Computed values

Ti$_{3}$FeAl$_{3}$Si$_{2}$ in #189; MACE-MPA-0 (machine-learned potential); stiffness matrix element C44: 103.2 GPa; polycrystalline Poisson's ratio ν (Hill average): 0.287
Sr$_{2}$Pd$_{4}$ZnSi$_{3}$ in #115; SevenNet-l3i5 (machine-learned potential); stiffness matrix element C44: 29.05 GPa; polycrystalline Poisson's ratio ν (Hill average): 0.384
indium vanadate in #88; MACE-MPA-0 (machine-learned potential); stiffness matrix element C44: 21.93 GPa; polycrystalline Poisson's ratio ν (Hill average): 0.401; longitudinal sound speed in the polycrystalline material: 5.463 km/s; polycrystalline transverse sound velocity: 2.222 km/s; elastic-constant Debye temperature T$_{D}$: 332.2 K
IrCo$_{8}$Ni$_{3}$ in #156; PET-OMat-S (machine-learned potential); stiffness matrix element C44: 80.42 GPa; polycrystalline Poisson's ratio ν (Hill average): 0.255
Ca$_{4}$BiTe$_{2}$Br in #139; PET-OMAD-S (machine-learned potential); stiffness matrix element C44: 16.29 GPa; polycrystalline Poisson's ratio ν (Hill average): 0.247; longitudinal sound speed in the polycrystalline material: 3.776 km/s; polycrystalline transverse sound velocity: 2.189 km/s; elastic-constant Debye temperature T$_{D}$: 230.2 K
CoPdNi$_{2}$ in #156; MACE-MPA-0 (machine-learned potential); stiffness matrix element C44: 68.22 GPa; polycrystalline Poisson's ratio ν (Hill average): 0.316; longitudinal sound speed in the polycrystalline material: 5.618 km/s; polycrystalline transverse sound velocity: 2.912 km/s; elastic-constant Debye temperature T$_{D}$: 421.0 K
HgPbO$_{3}$ in #148; DFT-PBEsol; stiffness matrix element C44: 7.89 GPa; polycrystalline Poisson's ratio ν (Hill average): 0.410; longitudinal sound speed in the polycrystalline material: 3.545 km/s; polycrystalline transverse sound velocity: 1.383 km/s; elastic-constant Debye temperature T$_{D}$: 191.5 K
LaIrPtSi$_{2}$ in #129; PET-OMAD-S (machine-learned potential); stiffness matrix element C44: 78.97 GPa; polycrystalline Poisson's ratio ν (Hill average): 0.303; longitudinal sound speed in the polycrystalline material: 4.753 km/s; polycrystalline transverse sound velocity: 2.527 km/s; elastic-constant Debye temperature T$_{D}$: 323.8 K
CsRb2TcO4 in I-42m; MACE-MPA-0 (machine-learned potential); stiffness matrix element C44: 5.93 GPa; highest Γ-point phonon frequency of the simulation cell: 725.9 cm^-1; polycrystalline Poisson's ratio ν (Hill average): 0.376; longitudinal sound speed in the polycrystalline material: 2.714 km/s; polycrystalline transverse sound velocity: 1.209 km/s; elastic-constant Debye temperature T$_{D}$: 142.5 K
mu-phase Ta$_{6}$Ni$_{7}$; MACE-MPA-0 (machine-learned potential); stiffness matrix element C44: 67.73 GPa; polycrystalline Poisson's ratio ν (Hill average): 0.325; longitudinal sound speed in the polycrystalline material: 4.729 km/s; polycrystalline transverse sound velocity: 2.409 km/s; elastic-constant Debye temperature T$_{D}$: 333.8 K
Co$_{4}$Pd$_{8}$Ni$_{3}$Pt in #160; EAM (force field); stiffness matrix element C44: 50.99 GPa; highest Γ-point phonon frequency of the simulation cell: 270.6 cm^-1; polycrystalline Poisson's ratio ν (Hill average): 0.354; longitudinal sound speed in the polycrystalline material: 4.759 km/s; polycrystalline transverse sound velocity: 2.262 km/s; elastic-constant Debye temperature T$_{D}$: 320.0 K
BaYPt2P2 in P-3m1; MACE-MPA-0 (machine-learned potential); stiffness matrix element C44: 35.86 GPa; polycrystalline Poisson's ratio ν (Hill average): 0.310; longitudinal sound speed in the polycrystalline material: 4.107 km/s; polycrystalline transverse sound velocity: 2.154 km/s; elastic-constant Debye temperature T$_{D}$: 257.5 K
Li3MoO3F3 in R3; CHGNet 0.3.0 (machine-learned potential); stiffness matrix element C44: 14.92 GPa; polycrystalline Poisson's ratio ν (Hill average): 0.312; longitudinal sound speed in the polycrystalline material: 4.701 km/s; polycrystalline transverse sound velocity: 2.455 km/s; elastic-constant Debye temperature T$_{D}$: 368.8 K
FeCoNi$_{6}$ in #225; DFT-PBEsol; stiffness matrix element C44: 157.1 GPa; highest Γ-point phonon frequency of the simulation cell: 306.1 cm^-1; maximum site-projected spin moment: 2.848 μ_B; polycrystalline Poisson's ratio ν (Hill average): 0.289; longitudinal sound speed in the polycrystalline material: 6.442 km/s; polycrystalline transverse sound velocity: 3.507 km/s
Mn$_{2}$FeNi in #119; SevenNet-l3i5 (machine-learned potential) (remark: doubtful: it relaxed to a cell whose proportions differ from the given one's by over 8%); stiffness matrix element C44: 126.8 GPa; polycrystalline Poisson's ratio ν (Hill average): 0.345; longitudinal sound speed in the polycrystalline material: 5.604 km/s; polycrystalline transverse sound velocity: 2.724 km/s; elastic-constant Debye temperature T$_{D}$: 406.9 K
Ru$_{4}$Ir$_{5}$ in #139; PET-OMAD-S (machine-learned potential); stiffness matrix element C44: 281.3 GPa; polycrystalline Poisson's ratio ν (Hill average): 0.212; longitudinal sound speed in the polycrystalline material: 6.095 km/s; polycrystalline transverse sound velocity: 3.684 km/s; elastic-constant Debye temperature T$_{D}$: 506.3 K